DFT results

TiN(111), with a full layer of NH in the places of the next N, surface N atom (bonded to H and 3 Ti, and to Zr of the adsorbate; donating an H bond to Cl; 0.1 Å above the adsorbate-free surface's top heavy atom; one of 3 alike) beside intact adsorbed ZrCl4, coverage 1.08 per nm² by r2SCAN+rVV10 (remark: an idealized termination) -> N-H bond distance 1.03 Å, smallest bonded N–Ti distance 2.05 Å, longest N–Ti bond length 2.17 Å, interatomic distance of the N-Zr bond (substrate to adsorbate) 2.31 Å, H···A contact length of the donated hydrogen bond (A = Cl) 2.16 Å
O at the Σ3 (112) symmetric tilt boundary with a [1-10] tilt axis in fcc iridium, interstitial solute, areal density 1.38 nm⁻² by r²SCAN -> minimum O-Ir internuclear distance 1.89 Å, net atomic charge of the O solute from Bader analysis -0.91 e, grain boundary expansion relative to the clean boundary, measured along the boundary normal 0.11 Å